Hf3ScTi4As4 (I4mm), on the lattice of Hf3ScTi4P4 by DFT (LDA) -> N(E) within ~0.4 eV of E_F 0.536 states/eV per atom
RbCu4S3 (P4/mmm) by PET-OMAD-S (machine-learned potential) (remark: without LO-TO splitting) -> highest optical phonon frequency at Γ 289 1/cm
ZnSb2Se (R3m) by r2SCAN+D3(BJ) (remark: doubtful: the gap is so narrow that the bands may be inverted) -> harmonic mean of the directional hole effective masses 0.157 mₑ
tetragonal barium dioxide, +0.75% uniaxial strain along [001] by LMBJ -> calculated direct band gap 4.233 eV